First-principles data

According to r2SCAN meta-GGA, CaC3 [Immm] has a formation energy of 0.02 eV/atom. At the vdW-DF3-opt2 level, Sr<sub>2</sub>CdBr<sub>6</sub> [R-3m] shows a density of 4.25 g/cm³ and an energy above competing phases of 71 meV/atom. At the r2SCAN meta-GGA level, CeCo2Ni3 [Cmmm] shows a density of 8.88 g/cm³, an energy above competing phases of 77 meV/atom, a cohesive energy of 4.71 eV/atom and a states at Fermi level of 1.01 per eV per atom. According to r²SCAN+U, potassium vanadium trifluoride (KVF<sub>3</sub>) [P6<sub>3</sub>/mmc] has a density of 3.32 g/cm³ and an energy above competing phases of 50 meV/atom. According to HSE06 hybrid DFT, Sr<sub>3</sub>Rh(CN)<sub>3</sub> [P6<sub>3</sub>/m] has a computed band gap of 1.44 eV. At the HSE06 hybrid DFT level, SrGa<sub>2</sub>Ge<sub>4</sub> [Cmc2<sub>1</sub>] shows a computed band gap of 0.00 eV. At the r²SCAN+rVV10 level, TlPrHgTe<sub>3</sub> [Pnma] (remark: 4f moments left out) shows a net magnetic moment of 0.00 μB/atom. At the r2SCAN meta-GGA level, Ca<sub>2</sub>Fe<sub>2</sub>RuO<sub>8</sub> [C2] (remark: the magnetic order is undecided) shows a net magnetic moment of 0.15 μB/atom. According to HSE06 hybrid DFT, Na<sub>4</sub>Li(CN)(CN<sub>2</sub>)<sub>2</sub> [I4mm] has a computed band gap of 4.59 eV. At the r2SCAN meta-GGA level, lithium indium disulfide (LiInS<sub>2</sub>) [P-4m2] shows a net magnetic moment of 0.00 μB/atom. According to PBE+U, NiMnAc<sub>2</sub>O<sub>6</sub> [Fm-3m] has a net magnetic moment of 0.50 μB/atom. At the r²SCAN+rVV10 level, MnAsTe<sub>3</sub> [R-3] shows a net magnetic moment of 0.00 μB/atom. According to r²SCAN+U, FeGe<sub>3</sub>O<sub>8</sub> [Cmmm] has a net magnetic moment of 0.33 μB/atom. According to r2SCAN meta-GGA, VCrPtGa [F-43m] has a shear modulus of 49 GPa and a Young's modulus of 131 GPa. At the r2SCAN meta-GGA level, LaCu<sub>2</sub>AuSi [I4mm] shows a formation energy of -0.52 eV/atom. According to HSE06 hybrid DFT, Zn<sub>2</sub>GaHf<sub>2</sub>N<sub>5</sub> [R3m] has a computed least direct gap of 3.50 eV. At the r²SCAN+rVV10 level, BaLa2Be3Si3 [P-6m2] shows a largest atomic moment of 0.06 μB, a magnetisation of 0.02 T, a size of the spin polarisation at Fermi level of 18 % and a lead of parallel spins over the best other order of 6 meV per magnetic atom. According to r²SCAN+rVV10, TlGaSb<sub>2</sub>O<sub>8</sub> [Imm2] has a bulk modulus of 193 GPa. According to r²SCAN+rVV10, Ag<sub>2</sub>PdBr<sub>6</sub> [R-3] has a density of 5.77 g/cm³, an energy above competing phases of -14 meV/atom and a cohesive energy of 2.56 eV/atom. At the r²SCAN+U, with Eu²⁺ and U = 5 eV level, EuRuGa<sub>2</sub> [Cmcm] shows a position of the lowest empty 4f level by r2SCAN+U of 8.9 eV and a position of the highest filled 4f level by r2SCAN+U of -1.2 eV. According to r²SCAN+U, Fe2(SO4)3 [R-3] has a bulk modulus of 52 GPa. At the r2SCAN meta-GGA level, KAlTiO<sub>4</sub> [I-4] shows a computed band gap of 5.17 eV. According to r2SCAN meta-GGA, Ca2Ni3Ge2Si2 [P-4m2] has a formation energy of -0.54 eV/atom. At the spin-polarised G0W0@r²SCAN (with PBE+U's spin-orbit coupling added) level, CdMn4O5 [R-3m] (start: r²SCAN) shows a band gap by G0W0 from r2SCAN with spin-orbit coupling of 1.49 eV, a splitting of the conduction edge between the spins by G0W0 from r2SCAN with spin-orbit coupling of 0.00 eV and a margin from the conduction edge up to the lowest empty d level by G0W0 from r2SCAN with spin-orbit coupling of 2.92 eV.